Computed values

interstitial C near the interface of SiO2 on 4H-SiC(1-100), 2.4 Å into the 4H-SiC from interface 1, bonded to 1 C + 2 Si at charge +2, bonded to 1 C + 3 Si at charge -2 by HSE06 hybrid DFT (remark: one site in one model; shallow levels aren't counted; the defect moves or rebonds away from this site; its depth differs with its charge) -> trap charge state in equilibrium with E<sub>F</sub> at E<sub>v</sub> of 4H-SiC 2 e, defect charge state with the Fermi level at the conduction band edge of 4H-SiC -2 e
fluorine-doped TiO<sub>2</sub> in the anatase (I41/amd) structure (F on 1.56% of O sites, 9.1×10²⁰ F atoms per cm³), without spin-orbit coupling, periodic arrangement of neutral dopant atoms, undoped bulk r2SCAN cell dimensions by TASK on r²SCAN geometries (remark: not checked against measurements) -> host-core-aligned shift of the valence band maximum (VBM) with doping -0.050 eV, band-unfolding weight of the VBM state 97 %, VBM weight on F 0.1 %, dopant-induced CB edge shift (host-core reference) 0.039 eV, spectral weight retained by the conduction band edge 99 %, percentage contribution of fluorine to the conduction band minimum (CBM) 0.0 %
an intermediate of the gas-phase oxidative addition Ru(cod)(CO)2 + HCl → RuH(cod)Cl(CO)2, singlet, with both the old and the new bonds; cod: 1,5-cyclooctadiene by r²SCAN-D4//ωB97X-D3(BJ) (remark: not checked against measurements) -> enthalpy change from the free reactants at 298 K -28.1 kJ/mol
clean Rh(111), band of the antisymmetric C-H stretch of CH3 bonded to N (2 modes per cell) at the reacting site before the step NMe2* + H* → HNMe2 (earlier: HNMe2 dissociates at a bond to H), slab model with a cell area of 1.0 nm² by GGA-PBEsol -> ⟨d⟩ of the stretching bonds 1.108 angstrom
elementary step SiH<sub>2</sub>Cl<sub>2</sub>* → SiHCl<sub>2</sub>* + H* on the Ni/Si-terminated NiSi(111) surface precovered by 1.3 iPr-amd nm⁻², 1.54 nm² cell, iPr-amd: N,N'-diisopropylacetamidinate by harmonic transition-state theory on RPBE//rev-vdW-DF2 (remark: the saddle is mainly another motion than the bond's breaking; the reactant is unbound in this method, so this means little) -> log10(k<sub>f</sub>/s⁻¹) at 200 °C 6.2, log10(k<sub>f</sub>/s⁻¹) at 300 °C 7.1, log10(k<sub>f</sub>/s⁻¹) at 400 °C 7.8
ZrN (space group Fm-3m), He migration by the interstitial mechanism, under 1 bar of He, as if the solution stayed dilute and no compound formed by r²SCAN+rVV10 + harmonic transition-state theory on rescaled r²SCAN geometries and vibrations (remark: not checked against measurements) -> log10 permeability in atoms/(m·s) at 100 °C -53.1, log10 permeability in atoms/(m·s) at 400 °C -22.2, log10 permeability in atoms/(m·s) at 800 °C -7.9
gaseous Si(vinyl)4, name: tetravinylsilane by binary-encounter-Bethe (BEB) theory on G0W0 levels//ωB97X-D3(BJ) (remark: not checked against measurements) -> σ<sub>ion</sub> (total, electron impact, 10 eV) 0.0169 Å², σ<sub>ion</sub> (total, electron impact, 12 eV) 1.34 Å², σ<sub>ion</sub> (total, electron impact, 15 eV) 4.19 Å², σ<sub>ion</sub> (total, electron impact, 20 eV) 9.69 Å², σ<sub>ion</sub> (total, electron impact, 30 eV) 17.6 Å², σ<sub>ion</sub> (total, electron impact, 50 eV) 23.6 Å²
aqueous [La(H3SiO4)(OH)(H2O)6]⁺, square antiprismatic, singlet, ligand bound by 1 O, protonated at O ×3; ligand, in any protonation state: silicate by ωB97M-V/SMD//B3LYP-D4 with no outer waters -> WBI between La and the ligand's donor O 0.50, La-OH bond order (Wiberg) 0.41, smallest La–O(water) Wiberg bond index (WBI) 0.19, maximum La–OH₂ Wiberg bond index 0.25
elementary step CH<sub>3</sub>CH(CH<sub>3</sub>)OH* ⟶ CH<sub>3</sub>CH(CH<sub>2</sub>)OH* + H* on a Ru(0001) surface precovered with 1,5-cyclooctadiene at 1.3 nm⁻², 1.59 nm² cell, cod: 1,5-cyclooctadiene by r²SCAN+rVV10//rev-vdW-DF2 (remark: the same calculation in rev-vdW-DF2 missed its lab check on clean surfaces' barriers; the clean surface's cell may differ in width) -> change in apparent activation energy relative to the clean surface, both measured from the gas phase 0.33 eV
amorphous In-Ga-Zn oxide (In:Ga:Zn = 1:1:4), O atom (neighbours Zn at 2.00 Å (which has 4 O), Zn at 2.09 Å (4 O), In at 2.11 Å (5 O), In at 2.20 Å (6 O)), defect-free, quenched sample 6, 1 eV broadening, energy scale calibrated to ZnO's measured peak by r²SCAN with a full core hole (remark: not checked against measurements; a learned potential made the glass) -> X-ray absorption cross-section σ at O K-edge peak 1 of 4 1.00 Mb, cross section at the 2nd of 4 maxima in the O K-edge NEXAFS 0.87 Mb, oxygen K-edge X-ray absorption cross section at peak 3 of 4 0.66 Mb, photoabsorption cross-section σ at O K-edge peak 4 of 4 0.46 Mb
quartz-type GeO<sub>2</sub>, F–vacancy defect pair (F<sub>O</sub>–V<sub>Ge</sub>), defect charge of -1 by r2SCAN meta-GGA -> Bader atomic charge at a single O site (distance to defect centre: 1.4 Å) -0.58 e, Bader atomic charge at a single O site (distance to defect centre: 2.3 Å) -0.62 e, Bader atomic charge at a single O site (distance to defect centre: 2.4 Å) -1.22 e, Bader atomic charge at a single Ge site (distance to defect centre: 3.0 Å) 2.49 e, q<sub>Bader</sub>(Ge) averaged over 2 atoms 3.1 Å from the defect center 2.46 e, Bader atomic charge at a single Ge site (distance to defect centre: 3.6 Å) 2.56 e
amorphous oxide with a metal composition of In:Ga:Zn = 3:1:1, Ga atom (bonded to 5 O; 3.26 Å from the defect) at interstitial H (charge -1; as a hydroxyl; nearest metals Ga at 2.5 Å, In at 2.6 Å, In at 2.6 Å, Ga at 2.6 Å and In at 3.1 Å) by r2SCAN meta-GGA (remark: such values missed their lab check; a learned potential made the glass; metals trap two of the electrons, and in HSE06 such forms are almost never as stable as charge +1) -> NQCC C_Q for Ga-71 -23.5 MHz, electric field gradient asymmetry parameter 0.27